First-principles data

Crystal & Space group & Theory & Voigt–Reuss–Hill shear modulus [GPa] & Hill Young's modulus E$_H$ [GPa] & C$_{11}$ [GPa] & C$_{12}$ [GPa] & C$_{13}$ [GPa] & C$_{33}$ [GPa] \\
\hline
BaSrTlInI$_6$ & R3 & SevenNet-l3i5 (machine-learned potential) & 2.17 & 6.12 & 15.08 & 11.38 & 9.96 & 11.16 \\